BEEF-vdW predicts that AlNbO4 in F-43m has a mean electron effective mass of 0.70 electron masses.

DFT-r2SCAN gives RbCu3O2 in P-3m1 a mean electron effective mass of 1.35 electron masses.

AM05 gives KBaSb in F-43m a mean electron effective mass of 0.23 electron masses.

TM gives RbK2NaI4 in P2/m a mean electron effective mass of 0.33 electron masses.

DFT-PBEsol gives Cd6ZnS2Se5 in R3m a mean electron effective mass of 0.07 electron masses.

DFT-r2SCAN gives Ba2TlInBr5Cl in P1 (remark: doubtful) a mean electron effective mass of 1.28 electron masses.

MVS predicts that NbRhPb in F-43m has a mean electron effective mass of 0.20 electron masses.

PBEsol+D3(BJ) gives CsIF6 in R-3m (remark: doubtful) a mean electron effective mass of 2.24 electron masses.

DFT-PBEsol gives BeAg2SnSe4 in I-4 a mean electron effective mass of 0.06 electron masses.

DFT-r2SCAN gives ScY3Ga2N6 in P3m1 a mean electron effective mass of 0.21 electron masses.

SCAN+rVV10 predicts that Rb2TeO4 in I-42m has a mean electron effective mass of 0.75 electron masses.

mBEEF predicts that LiAgGa2S4 in I-42m has a mean electron effective mass of 0.28 electron masses.

DFT-r2SCAN gives Mg2Ge2PN3 in C2 a mean electron effective mass of 0.25 electron masses.

DFT-r2SCAN gives NaTlSe2 in R3m a mean electron effective mass of 0.10 electron masses.

r2SCAN+D3(BJ)-ATM predicts that NaLuP2O6 in R3 has a mean electron effective mass of 1.21 electron masses.

r2SCAN+D3(BJ)-ATM predicts that NaAgIn2S2Te2 in C2 has a mean electron effective mass of 0.17 electron masses.